Compound & Symmetry & Case & Theory & Remark & Result & measured \\
\hline
bcc Sb & - & - & PET-OMAD-S (machine-learned potential) & - & shear modulus (Hill average) 15.27 GPa; Young's modulus (Hill average) 42.64 GPa; energy relative to the R-3m structure 179.2 meV/atom & Sb (R-3m): shear modulus = 21 GPa (polycrystal), Young's modulus = 75.8 GPa \\
trigonal YSc$_2$N$_3$ & P$\bar{3}$m1 & -0.8% equibiaxial strain in (0001) & MACE-MPA-0+D3(BJ) (machine-learned potential) & - & energy relative to the unstrained cell 2.129 meV/atom; mean in-plane stress, positive in tension -3.499 GPa & - \\
LiInHf2O6 & Pmm2 & at 12 GPa & HSE06@PBE & - & computed band gap 2.7 eV & - \\
tetragonal Mg$_2$Mn$_2$N & P4/mmm & uniaxial strain ∥ [100]: +1.5%, transverse dimensions constant & GGA-PBE & not the ground state & magnetic moment 0.9 μB/atom & - \\
orthorhombic MgSiN$_2$ & Pna2$_1$ & under biaxial strain of +2% in the (010) plane, other dimensions fixed & GGA-PBEsol & - & hole mass (harmonic mean over directions) 1.434 m_e; energy relative to the unstrained cell 10.07 meV/atom; mean in-plane stress, positive in tension 7.316 GPa & - \\
orthorhombic Ta$_2$O$_5$ & Pbam & - & PW91 & doubtful: it includes the strain energy of another functional's geometry & formation energy -2.8 eV/atom & Ta2O5 (phase not stated): formation enthalpy = -2090 kJ/mol (298 K) \\
tetragonal SrHI & P4/nmm & - & GW (G0W0@PBE) & - & computed smallest direct gap 4.745 eV & - \\
hexagonal NiB & P6$_3$/mmc & +3% equibiaxial strain in (0001) & GGA-PBEsol & - & lowest optical phonon at the zone centre (negative if imaginary) 193.3 cm⁻¹ & - \\